Formula, Case, Functional, Remark, Segregation energy from a substitutional site in bulk IrAl (negative if bound) [eV]
Sn_Al at the Σ3 (111)[1-10] STGB in CsCl-type IrAl, "substituting on the most compressed Al site, one solute atom per 0.62 nm²", r²SCAN, not checked against measurements, -1.74